DFT results

Formula & Method & Remark & Result \\
\hline
ML PdSe2 in contact with CoSi2 (111) & r2SCAN+rVV10 & the sheet didn't stay whole & W_ad (unrelaxed) 2.422 J m-2; interfacial separation d_int 2.215 Å; work function Φ of the contact 5.291 eV; E_vac(with sheet) − E_vac(without sheet) -0.158 eV \\
Lu2O3 (110) covered by PtSi (101) & r2SCAN+rVV10 & - & shortest nearest-neighbour distance across the interface 1.68 Å; interfacial dipole 2.03 eV \\
CuZn (110)/W-terminated W2B (001) & r2SCAN+rVV10 & - & work of interfacial separation per unit area 3.94 J m-2; adhesion work (no more than twice the surface energy of the metal) 3.23 J m-2; equilibrium contact angle 0 degrees; equilibrium interface separation d_eq 2.22 Å \\
PtSSe/Mo0.25W0.75Se2 van der Waals heterostructure & r2SCAN+rVV10 & - & interfacial binding energy (E_b) 16.00 meV/Å^2; interface spacing 3.551 Å; interfacial dipole 0.046 eV \\